Calculated properties

Formula  Space group  Method  Remark  Formation energy [eV per atom]
Pt₃Zn₅  Cmmm, orthorhombic  GGA-PBEsol  -  -0.47
MgRuPtAl  F4̄3m, cubic  GGA-PBEsol  -  -0.65
PtAu₃  C2/m, monoclinic  MACE-MPA-0 (machine-learned potential)  -  0.03
ordered In₁.₅Ga₀.₅BP₃  P3m1, trigonal  LDA  doubtful: it includes the strain energy of another functional's geometry  0.02
MgIn2SnN4  I-42m  LDA  -  -0.53
WS3  P4/ncc  r2SCAN+rVV10  doubtful: it includes the strain energy of another functional's geometry  -0.43
In3GaS4  Cmcm  r²SCAN  -  -0.65
Hf₃STe₅  R3, rhombohedral  r2SCAN+D3(BJ)+SOC  doubtful: it includes the strain energy of another functional's geometry  -1.12